Calculated properties

* La2CoTiAsN3 (space group P4/nmm), double counting: fixed, bands: pbesol, kelvin: 600: PBEsol+DMFT at 600 K with a fixed double counting DMFT magnetic-ion character of the band-edge states (lesser of the two edge values, 0 if there is no gap or a broad band defines it) 0.00 %
* TiRu2O6 (space group P42/mnm): r2SCAN V/N 11 Å^3/atom
* ThC (space group C2/m), (10-1) surface: r2SCAN workfunction 2.9 eV
* Si2Se3 (space group Cmcm): r²SCAN+rVV10 mass density 3.61 g/cm3, E_hull (compound itself excluded from the hull) 38 meV per atom, cohesive energy 3.96 eV per atom